DFT results

We ran DFT (PBE) on Co2NiSi6(100) surface in I4/mmm, tetragonal (7.6-Å-thick slab) and found that its average DOS within approximately ±0.2 eV of the Fermi level is 0.536 states/eV per atom.
When NiAs-type SnCu is calculated with DFT (PBEsol), the average DOS within approximately ±0.2 eV of the Fermi level is 0.314 states/eV per atom and the average Fermi velocity is 11.32 10⁵ m/s.
When a (0001) film of Ag (about 7 Å thick, with Au for the outermost Ag) is calculated with DFT (PBEsol), the average DOS within approximately ±0.2 eV of the Fermi level is 0.302 states/eV per atom.
We ran AM05 on TiVGeSi3 in C2, monoclinic and found that its average DOS within approximately ±0.2 eV of the Fermi level is 0.338 states/eV per atom.
We ran vdW-DF-C09 on HfZrN2(11-20) surface in P-6m2, hexagonal (6.3-Å-thick slab) and found that its average DOS within approximately ±0.2 eV of the Fermi level is 0.564 states/eV per atom.
We ran DFT-LDA on CoNi2Si6(10-10) surface in P-3m1, trigonal (6.6-Å-thick slab) and found that its average DOS within approximately ±0.2 eV of the Fermi level is 0.535 states/eV per atom.
We ran DFT (PBEsol) on NbMo2(10-10) surface in P-3m1, trigonal (5.3-Å-thick slab) (remark: doubtful: the cells may differ in a second way, such as a distortion that only some of them made, so their differences needn't come from the stated change) and found that its average DOS within approximately ±0.2 eV of the Fermi level is 1.144 states/eV per atom.
When the (110) surface of YInN2 in P4/mmm (7.1 Å film) is calculated with DFT (PBE), the average DOS within approximately ±0.2 eV of the Fermi level is 0.072 states/eV per atom.
We ran r2SCAN meta-GGA on Mo2CoS4(001) surface in C2/m, monoclinic (10.8-Å-thick slab) and found that its average DOS within approximately ±0.2 eV of the Fermi level is 0.717 states/eV per atom.
When ThCr2Si2-type LaIr2Si2(100) surface (6.2-Å-thick slab) is calculated with DFT (PBEsol), the average DOS within approximately ±0.2 eV of the Fermi level is 0.624 states/eV per atom.
When Hf3NbN4 in C2/m is calculated with DFT (PBE), the average DOS within approximately ±0.2 eV of the Fermi level is 0.329 states/eV per atom.
When the (001) surface of Rh3Te4 in C2/m (17.8 Å film) is calculated with DFT (PBEsol), the average DOS within approximately ±0.2 eV of the Fermi level is 0.650 states/eV per atom.
We ran DFT (PBEsol) on the (100) surface plane of copper antimony disulfide (CuSbS2) in Pmn2_1, orthorhombic (5.8-Å-thick slab) (remark: doubtful) and found that its average DOS within approximately ±0.2 eV of the Fermi level is 0.238 states/eV per atom.
When C54 titanium digermanide(100) surface in Fddd, orthorhombic (3.7-Å-thick slab) is calculated with WC, the average DOS within approximately ±0.2 eV of the Fermi level is 0.749 states/eV per atom.
When hcp rhodium(0001) surface (15.2-Å-thick slab) is calculated with rSCAN, the average DOS within approximately ±0.2 eV of the Fermi level is 1.719 states/eV per atom.
When the (010) surface plane of silver(II,III) oxide (Ag3O4) in P2_1/c, monoclinic (9.2-Å-thick slab) is calculated with DFT (PBE), the average DOS within approximately ±0.2 eV of the Fermi level is 0.600 states/eV per atom.
When Sr2LaTaAs4 in C2/m, monoclinic is calculated with r2SCAN meta-GGA, the average DOS within approximately ±0.2 eV of the Fermi level is 0.151 states/eV per atom.
When the (100) surface plane of calcium copper oxychloride (Ca2CuO2Cl2) in I4/mmm, tetragonal (3.8-Å-thick slab) is calculated with DFT (PBEsol), the average DOS within approximately ±0.2 eV of the Fermi level is 0.204 states/eV per atom.
We ran DFT (PBEsol) on B27 titanium monosilicide(001) surface (7.5-Å-thick slab) and found that its average DOS within approximately ±0.2 eV of the Fermi level is 1.062 states/eV per atom.
We ran vdW-DF-cx on RuNiAl2 in P4/mmm and found that its average DOS within approximately ±0.2 eV of the Fermi level is 0.350 states/eV per atom and its average Fermi velocity is 5.293 10⁵ m/s.
We ran r2SCAN meta-GGA on SrCu2As2 in I4/mmm, tetragonal and found that its average DOS within approximately ±0.2 eV of the Fermi level is 0.343 states/eV per atom.
When CoAg in R-3m, rhombohedral is calculated with r2SCAN meta-GGA, the average DOS within approximately ±0.2 eV of the Fermi level is 0.530 states/eV per atom, the average Fermi velocity is 5.419 10⁵ m/s, the spin polarization near the Fermi level is -51.71 % and the largest atomic spin magnetic moment is 2.010 μB.
When Ti2CrN3 in Immm, orthorhombic is calculated with optB86b-vdW, the average DOS within approximately ±0.2 eV of the Fermi level is 0.362 states/eV per atom, the spin polarization near the Fermi level is -23.46 % and the largest atomic spin magnetic moment is 2.031 μB.
When ZrVC2 in R-3m, rhombohedral is calculated with DFT (PBE), the average DOS within approximately ±0.2 eV of the Fermi level is 0.430 states/eV per atom and the average Fermi velocity is 4.129 10⁵ m/s.
We ran r2SCAN meta-GGA on rutile molybdenum dioxide(001) surface (5.4-Å-thick slab) and found that its average DOS within approximately ±0.2 eV of the Fermi level is 0.258 states/eV per atom.
We ran DFT (PBEsol) on rutile WO2 in P42/mnm and found that its average DOS within approximately ±0.2 eV of the Fermi level is 0.299 states/eV per atom.
We ran rev-vdW-DF2 on InBNSb in P3m1, trigonal and found that its average DOS within approximately ±0.2 eV of the Fermi level is 0.146 states/eV per atom, its G_H is 42.26 GPa, its E_Hill is 108.4 GPa, its elastic stiffness coefficient c11 is 155.3 GPa, its elastic stiffness coefficient c12 is 60.05 GPa and its elastic stiffness coefficient c13 is 28.80 GPa.
When face-centered cubic actinium(110) surface (7.8-Å-thick slab) is calculated with r2SCAN meta-GGA (remark: doubtful), the average DOS within approximately ±0.2 eV of the Fermi level is 1.656 states/eV per atom.
When D022 VAl3 in I4/mmm is calculated with vdW-DF (remark: doubtful), the average DOS within approximately ±0.2 eV of the Fermi level is 0.190 states/eV per atom.
When TiGeSi(100) surface in Fdd2, orthorhombic (6.2-Å-thick slab) is calculated with DFT-LDA, the average DOS within approximately ±0.2 eV of the Fermi level is 0.778 states/eV per atom.
We ran r2SCAN meta-GGA on the (001) surface plane of iridium ditelluride (IrTe2) in C2/m, monoclinic (9.0-Å-thick slab) and found that its average DOS within approximately ±0.2 eV of the Fermi level is 0.277 states/eV per atom.
We ran DFT-LDA on a 2D sheet of TaSnTe4 in P2/m, monoclinic (layer count 1) (remark: doubtful) and found that its average DOS within approximately ±0.2 eV of the Fermi level is 0.347 states/eV per atom.